Computed values

formula; space group; system; functional; remark; ω_max(Γ) [cm-1]
Cs5AuCl4; I4/mmm; on the lattice of Cs5AuBr4; r2SCAN; without LO-TO splitting; 120
TaAlSi; Fdd2; -; PET-OMAD-S (machine-learned potential); without LO-TO splitting; 400
BaSn2Te3; P-3m1; -; HSE06; without LO-TO splitting; 133
4H-Ag; P63/mmc; +2.4% uniaxial strain along [11-20], other dimensions held; EAM (force field); without LO-TO splitting; 164
CsErS2; R-3m; +2.4% biaxial strain in the (0001) plane; PBEsol; without LO-TO splitting; 248
Sc2CrS4; C2/m; -; r2SCAN; without LO-TO splitting; 343
MnCo5Pt2; I4/mmm; -; r2SCAN; without LO-TO splitting; 288
Zn4Se3Te; Pmm2; +5.4% shear strain between [100] and [001]; rVV10; without LO-TO splitting; 223
Pd2Au3In3; P-62m; -; HSE06; without LO-TO splitting; 185
quaternary Heusler MnCoNiSn; F-43m; -; MACE-MPA-0 (machine-learned potential); without LO-TO splitting; 203
Sr2ThCu2S5; C2/m; -; MACE-MPA-0 (machine-learned potential); without LO-TO splitting; 301
Ta2IrPtCu2Al2; P-4m2; -; PBEsol; without LO-TO splitting; 296
Y2Ni2Ga; Immm; -1.5% biaxial strain in the (001) plane; r2SCAN; without LO-TO splitting; 226
MgCaAuAg; F-43m; -; PBEsol; without LO-TO splitting; 228
Ca2PdIn; P4/mmm; -; PET-MAD-S 1.6 (machine-learned potential); without LO-TO splitting; 220
Ca2VN3; C2/c; -; HSEsol; without LO-TO splitting; 820
SrAgPO4; I-4; on the lattice of CaAgPO4; r2SCAN+D3(BJ); without LO-TO splitting; 1052
CsNaMoCl6; P312; -; PBEsol; without LO-TO splitting; 326
GaSbTeO6; P312; -; PBEsol; without LO-TO splitting; 636
BaAu2SnS2Se2; C2; -; PET-OMAD-S (machine-learned potential); without LO-TO splitting; 313
Li2PbSe3; Imm2; -; LDA; "doubtful: it relaxed to a cell whose proportions differ from the given one's by over 8%; without LO-TO splitting"; 423
Sc2InAl2N5; R3m; -; r2SCAN; without LO-TO splitting; 728
Sr2RuH6; Fm-3m; -; PBEsol; without LO-TO splitting; 1776
YScIn2N4; C2/m; -; PBEsol; without LO-TO splitting; 578
BiSeCl; P3m1; -; rVV10; without LO-TO splitting; 182
orthorhombic Ba2In2O5; -; +2% biaxial strain in the (001) plane, other dimensions held; r2SCAN; without LO-TO splitting; 607
NaCdAsO4; I-4; -; r2SCAN+D4; without LO-TO splitting; 831
HfZrSnSe6; P312; -1% biaxial strain in the (0001) plane; r2SCAN+D3(BJ); without LO-TO splitting; 247
GaAl3As3Sb; Pmm2; -; PET-MAD-S 1.6 (machine-learned potential); without LO-TO splitting; 375
HfTaNbC3; P-3m1; -; HSE06; without LO-TO splitting; 720
Zr4Si2CN; P-3m1; -; PET-OMat-S (machine-learned potential); without LO-TO splitting; 568
CdMnCr4Se8; F-43m; -; MACE-MPA-0 (machine-learned potential); without LO-TO splitting; 269